When a Ba_Sr center in tetragonal strontium titanium oxide in I4/mcm (sublattice concentration 1/8) is calculated with BEEF-vdW, the substitutional energy is 0.3 eV.